Q: What does RPBE//r2SCAN+rVV10 give for the reaction N-H* + Ta(NMe2)5 → N-Ta(NMe2)4* + HNMe2 (first ligand exchange) on β-Si3N4(0001) with 6.0 NH2 and 6.0 NH per nm² (1.50 nm² cell) (remark: r2SCAN+rVV10 missed its lab check on barriers)?
A: The E_a from the adsorbed state is 2.71 eV, the E_TS relative to separated reactants is 3.23 eV and the reverse activation barrier measured from the adsorbed final state is 0.29 eV.

Q: What does HSE06-D3(BJ)//r2SCAN+rVV10 give for the reaction O-H* + SiH3(NiPr2) → O-SiH3* + HNiPr2 (first ligand exchange) on non-crystalline InGaZnO₄ with 6.9 surface OH per nm² (1.16 nm² cell) (remark: r2SCAN+rVV10 missed its lab check on barriers; a higher saddle may lie on the way; one patch of a glass that a learned potential made)?
A: The E_a from the adsorbed state is 0.65 eV, the E_TS relative to separated reactants is -0.34 eV and the overall reaction barrier, maximum energy rise from any state to a subsequent state, including product desorption is 0.65 eV.

Task: estimate the DFT (PBEsol) result for vacancy-compensated Ca-doped Pca2₁ ZrO₂, Ca on 6.25% of cation sites and vacancies on 3.12% of O sites (stress-free, one quasi-random Zr30Ca2O62 cell, single domain, axis 1 the long one and 3 along the polarization as counted from fluorite) (remark: not checked against measurements; the polar phase is strongly distorted).
Answer: piezoelectric tensor component d33 0.7 pm/V, piezoelectric tensor component d31 5.8 pm/V, piezoelectric tensor component d32 -4.5 pm/V, piezoelectric tensor component d15 3.8 pm/V, piezoelectric tensor component d24 13.6 pm/V and d33,f of a substrate-clamped film along the c axis 0.78 pm/V

Task: estimate the HSE06 hybrid DFT result for interstitial O in amorphous In-Ga-Zn oxide (In:Ga:Zn = 2:1:3) (at a site where it rests at charge 0 as a peroxide ion, with O bonded to Zn at 2.01 Å, Zn at 2.01 Å, Zn at 2.05 Å, and O bonded to Zn at 1.92 Å, In at 2.20 Å, Fermi level at the conduction band minimum, against ½O2) (remark: a learned potential made the glass; not checked against measurements, and a related check on crystals missed; a single hole may be bound too weakly; one site in one model).
Answer: E^f (q = -1) 0.30 eV

Q: What does harmonic transition-state theory on optB88-vdW//rev-vdW-DF2 give for SiCl₃_ad → SiCl₂_ad + Cl_ad on RhSi(011) (MnP-type, Si-terminated, axes b < a < c) (remark: the same calculation in rev-vdW-DF2 missed its lab check on barriers; no saddle, as the path falls straight to the products)?
A: The log10 of the forward rate constant in s⁻¹ at 200 °C is 13.0, the log10 of the forward rate constant in s⁻¹ at 300 °C is 13.0, the log10 of the forward rate constant in s⁻¹ at 400 °C is 12.9 and the log10(k_rev/s⁻¹) at 300 °C, per site at unit coverages is 7.0.

Q: What does r2SCAN+rVV10 give for w-Al₀.₇₀₄Sc₀.₂₉₆N with a 180° domain wall on (213̄0) (an IDB* with a kink every 2½ cells, whose step moves those kinks, one random arrangement of 216 sites)?
A: The ⟨d(Al)⟩ in the domain interior is 1.910 angstrom, the ⟨d(Sc)⟩ in the domain interior is 2.070 angstrom, the avg. Al bond length, DW region is 1.910 angstrom and the avg. Sc bond length, DW region is 2.061 angstrom.

Q: What does ωB97M(2)//PBE0-D3(BJ) give for the gas-phase reaction MoCpEt(CO)3 → MoCp(CO)3 + Et?
A: The BDE at 298 K is 190.6 kJ/mol.

Task: estimate the ωB97X-D3(BJ) result for gaseous ZnCl(OiPr)⁻ (doublet, anion of: chloro(isopropoxo)zinc).
Answer: interatomic distance d(Zn-Cl) 2.305 angstrom, interatomic distance d(Zn-O) 1.897 angstrom and Cl–Zn–O angle 115 degrees

Q: What does transition-state theory on optB88-vdW//r2SCAN+rVV10 give for tricarbonyl(2,3-dimethylbutadiene)ruthenium adsorbed on a full inhibitor layer of butylphosphonic acid (bound by BuPO3H2 + OH* → PC4H10O3* + H2O; 3.4 per nm²) on non-crystalline SiO₂ with 4.1 surface OH groups per square nanometer (1.45 nm² cell, gas at 10 Pa) (remark: not checked against measurements; one patch of a glass that a learned potential made; the slab has a lower form; with estimated vibrations)?
A: The log10 of the fractional coverage of physisorbed or chemisorbed intact molecules in equilibrium with the gas at 250 °C, not counting reactions is -6.8.

Task: estimate the r2SCAN+rVV10 result for one H2 molecule in a-SiN:H ([H] = 20 at.%, cell composition Si₄₄N₆₂H₂₆) (at one cell's bottleneck, in a ring of 10 Si and 10 N atoms, centred 1.52 Å from the nearest atom of the undisturbed glass, closest contact H to H 1.73 Å, at the transition state) (remark: the glass is a bond-switching model).
Answer: overall charge on the molecule by Bader partitioning -0.01 e, separation of the bonded atoms in the molecule 0.742 angstrom, maximum atomic displacement of the glass 0.30 angstrom and glass strain energy 0.13 eV

Task: estimate the HSE06 on r2SCAN geometries result for a Zn atom (bonded to 4 O; 2.66 Å from the defect) at interstitial H (charge +1; as a hydroxyl; nearest metals Zn at 2.6 Å, Zn at 2.7 Å, Zn at 2.8 Å, Zn at 3.0 Å and Zn at 3.0 Å) in non-crystalline Ga-Zn oxide of metal composition Ga:Zn = 1:5 (remark: such values missed their lab check; a learned potential made the glass; includes a lasting rearrangement of the glass).
Answer: ⁶⁷Zn quadrupolar coupling constant C_Q 17.8 MHz

Task: estimate the BEEF-vdW on rescaled rev-vdW-DF2 geometries result for H diffusing outward at the Si-terminated (111) surface of TiSi₂ in the C54 structure (axes a < b < c, 1.5 H atoms/nm², from its most stable site up to 2.15 Å deep to that on the surface) (remark: not checked against measurements; the clean surface is partly reconstructed).
Answer: zero-point-exclusive overall barrier height 0.01 eV

Task: estimate the RPBE ΔSCF on r2SCAN+rVV10 geometries result for an N atom (bonded to 2 C and Si, and to Al of the surface) of intact adsorbed SiH3(NMe2) on clean NiAl(110) surface (coverage 1.08 per nm²) (remark: not checked against measurements).
Answer: core-level N 1s binding-energy shift (relative to N bonded to 2 C and Si in gaseous SiH3(NMe2), after adding the adsorbate-free surface's work function) -0.40 eV

Task: estimate the HSE06 hybrid DFT result for the B–vacancy complex (B_Si–v_Si) in zincblende SiGe (an ordered alloy, charge -1, spin 1, about Cs symmetry, nucleus: Si with 4 Ge at 2.40 to 2.42 Å, 4.44 Å from the atom with the most spin, mean of 2 alike).
Answer: spin-up minus spin-down electron count in the atom's Voronoi cell 0.057 electrons, net s-electron spin within the atom's projector augmented-wave sphere 0.003 electrons, N_p↑ − N_p↓ in the atom's PAW sphere 0.016 electrons and N_d↑ − N_d↓ in the atom's PAW sphere 0.003 electrons

Task: estimate the harmonic transition-state theory on optB88-vdW//rev-vdW-DF2 result for the surface step Al(C₂H₅)₂* + TaCl₅* → Al(C₂H₅)₂Cl* + TaCl₄* on the aluminum-terminated (110) face of Al₃Ta (remark: the same calculation in rev-vdW-DF2 missed its lab check on barriers; the program warned about an electronic state).
Answer: log10(k_rev/s⁻¹) at 300 °C, per site at unit coverages -0.3

Q: What does r2SCAN+rVV10 give for benzene adsorbed on fluorinated α-Al2O3(0001), with 15.3 bridging F per nm² (coverage 0.73 per nm², intact) (remark: not checked against measurements)?
A: The binding energy to the surface (negative if bound) is -0.38 eV.

Q: What does HSE06 on r2SCAN geometries give for a Ga atom (bonded to 4 O; 3.05 Å from the defect) at an O vacancy (charge +2; the missing O was bonded to 2 In and 1 Ga; nearest metals In at 2.1 Å, In at 2.7 Å, Ga at 3.0 Å, Ga at 3.1 Å and Ga at 3.2 Å) in non-crystalline In-Ga oxide of metal composition In:Ga = 1:1 (remark: such values missed their lab check; a learned potential made the glass; includes a lasting rearrangement of the glass)?
A: The quadrupole interaction constant C_Q of the ⁷¹Ga nucleus is -15.8 MHz.

Q: What does r2SCAN+rVV10 give for a double Sc-for-Ga substitution, as a pair, at the (213̄0)-plane 180° domain wall in wurtzite GaN (an IDB* with a kink every 2½ cells, whose step moves those kinks, charge 0, defect at (0.333, 0.667, 0) and (-0.667, -0.333, 0) of the non-polar parent's cell, one defect per 87 Å² of wall) (remark: not checked against measurements)?
A: The defect binding energy at the domain wall, where positive values favour binding is 0.119 eV and the magnitude of the defect energy difference between the two domains is 0.000 eV.

Task: estimate the HSE06 hybrid DFT result for an O vacancy near the interface of SiO₂ deposited on the polar faces of GaN (5.9 Å into the amorphous SiO2 from interface 2, the N face, (000-1), of GaN against SiO2, at a site bonded to 2 Si) (remark: one site in one model; a metastable level; includes a wider rearrangement of the stack; not converged with the cell's size; this method missed its lab check).
Answer: defect level (+1/0) above E_V of a-SiO₂ 2.84 eV and CTL (+1/0) depth below the a-SiO₂ CBM 4.63 eV

Q: What does HSE06 hybrid DFT give for a F-for-N substitution (F_N) in wurtzite gallium nitride [P6₃mc] (net spin 0 μB at charge +2 and 1 μB at charge +1) (remark: one charge is never the lowest (negative U); one vibration describes it poorly; such values missed their lab check)?
A: The electron–phonon coupling strength (Huang–Rhys factor) in charge state +2, from the geometry of charge state +1 is 37, the effective harmonic phonon energy of the q = +2 potential energy curve in the +2/+1 configuration coordinate diagram is 31 meV, the effective harmonic phonon energy of the q = +1 potential energy curve in the +2/+1 configuration coordinate diagram is 27 meV and the PL FWHM (0 K, hole capture, initial charge +1) is 0.50 eV.

Q: What does HSE06 (partly with r2SCAN force constants) + T-matrix and Boltzmann transport give for H on O's site in wurtzite BeO [P63mc] (charge -1, H relaxed off the site, like an interstitial beside a vacancy, no free-carrier scattering, 1e20 defects/cm³) (remark: the same calculation in r2SCAN missed its lab check on dopants that give free carriers)?
A: The mean inverse phonon lifetime at 3 THz from the defect mass difference alone is 0.12 ns⁻¹, the mean inverse phonon lifetime at 4 THz from the defect mass difference alone is 0.35 ns⁻¹, the mean inverse phonon lifetime at 6 THz from the defect mass difference alone is 1.5 ns⁻¹, the mean inverse phonon lifetime at 8 THz from the defect mass difference alone is 4.2 ns⁻¹, the mean inverse phonon lifetime at 12 THz from the defect mass difference alone is 25 ns⁻¹ and the mean inverse phonon lifetime at 16 THz from the defect mass difference alone is 48 ns⁻¹.

Q: What does HSE06 hybrid DFT give for missing O atom with 2 F atoms added, near the boundary of amorphous HfO₂ on amorphous In₃GaZn₂O₈ (0.5 Å into the amorphous In3GaZn2O8 from interface 1) (remark: one site in one model; a lower structure may be missing; not checked against measurements)?
A: The E_b (positive = bound) vs. 2 isolated interstitial F atoms 5.4 Å into a-In₃GaZn₂O₈, E_F at the VBM of a-In₃GaZn₂O₈ is -0.62 eV and the energy gained by binding 2 separate interstitial F atoms from 5.4 Å into a-In₃GaZn₂O₈ (positive if bound), E_F at the middle of the a-In₃GaZn₂O₈ band gap is 3.91 eV.

Task: estimate the rev-vdW-DF2//r2SCAN+rVV10 result for the reaction Mo(C6H6)2 → C12H11Mo* + H* (by C-H scission, on the surface's metal atoms) at a full inhibitor layer of bis(dimethylamino)dimethylsilane (bound by SiMe2(NMe2)2 → SiC4H12N* + C2H6N*; 1.1 per nm²), less one molecule per cell, on bare TiN(100) (1.78 nm² cell) (remark: not checked against measurements; a structure isn't fully relaxed; its electronic state is in doubt).
Answer: E_TS relative to the separated reactants 0.84 eV, shift of the transition-state energy by the inhibitor, inhibited less uninhibited surface, each at its best site 0.36 eV and adsorbed-product state energy with respect to the isolated reactants -0.16 eV

Q: What does r2SCAN meta-GGA give for ZrO₂:Gd (12.5 cat%) in the monoclinic P21/c phase with compensating V_O on 3.12% of sites (stress-free, one quasi-random Zr28Gd4O62 cell) (remark: not checked against measurements; a more distorted form of the stress-free polar phase is lower)?
A: The ΔE relative to the polar Pca2_1 phase is -37.8 meV per formula unit.

Task: estimate the r2SCAN meta-GGA result for B at an interstitial site (Bᵢ) in diamond-cubic germanium (in the lowest form on its migration path) (remark: a rival form or path lies close; this method missed its lab check).
Answer: lowest principal value of the defect elastic dipole, q = +1, Fermi energy at the valence-band maximum (expansion positive) 1.9 eV, elastic dipole tensor, middle principal component, q = +1, E_F at VBM, positive if the defect expands the lattice 7.9 eV and maximum eigenvalue of the elastic dipole tensor P_ij for q = +1 and E_F = E_VBM (positive = expansive) 15.4 eV

Q: What does harmonic transition-state theory on RPBE//rev-vdW-DF2 give for the reaction CHCC* → CCC* + H* on Ni(111)?
A: The log10 of the forward rate constant in s⁻¹ at 200 °C is 1.0, the log10 of the forward rate constant in s⁻¹ at 300 °C is 3.2, the log10 of the forward rate constant in s⁻¹ at 400 °C is 4.8 and the log10(k_rev/s⁻¹) at 300 °C, per site at unit coverages is 6.7.

Q: What does HSE06 on r2SCAN geometries give for an O atom (bonded to 1 In and 2 Ga; 3.74 Å from the defect) at interstitial H (charge -1; as H on metal; nearest metals Ga at 1.8 Å, In at 2.0 Å, In at 2.7 Å, In at 3.0 Å and Ga at 3.0 Å) in amorphous In-Ga-Zn oxide (In:Ga:Zn = 2:2:1) (remark: such values missed their lab check; a learned potential made the glass; usually not the lowest form at this charge)?
A: The C_Q (e²qQ/h) of ¹⁷O is 5.92 MHz.

Q: What does CCSD(T)//ωB97X-D3(BJ) give for gaseous Si(nBu)F2 (name: butyldifluorosilicon)?
A: The EA_adiab is 1.66 eV.

Q: What does CCSD(T)//ωB97X-D3(BJ) give for the gas-phase dissociative electron attachment e⁻ + CH3F → CH3⁻ + F (remark: not checked against measurements)?
A: The thermodynamic energy threshold E_thr at 0 K is 4.62 eV.

Q: What does PBE0-D3(BJ) give for the gas-phase reaction GeF4(NMe3) → GeF4 + NMe3 (remark: not checked against measurements)?
A: The BDE at 298 K is 86.1 kJ/mol and the reaction entropy at 298 K and 1 bar is 170 J/(mol K).

Task: estimate the ωB97M-V//ωB97X-D3(BJ) result for the gas-phase dissociation MgEt(OH)⁺ → Mg(OH)⁺ + C2H5 (remark: not checked against measurements).
Answer: 0 K dissociation energy 1.54 eV

Q: What does PBEsol with a finer k-mesh on r2SCAN+rVV10 geometries give for a shorted capacitor of wurtzite Zn0.67Mg0.33O (0001) between Ta-ended TaN(111) electrodes (8 cation planes thick, ordered alloy with zigzag chains of the rarer cation, rock-salt TaN strained to fit the film, single domain) (remark: the same calculation in HSE06 missed its lab check; an interface reacted; carriers spilled into the film in r2SCAN+rVV10, so barriers and fields reflect a pinned band edge, not the interface)?
A: The Schottky barrier for electrons Φ_Bn (P away from the contact) is -0.22 eV, the electron Schottky barrier height with polarization pointing toward the interface is -0.63 eV, the p-type SBH (polarization away from the interface) is 1.84 eV and the p-type SBH (polarization into the interface) is 2.26 eV.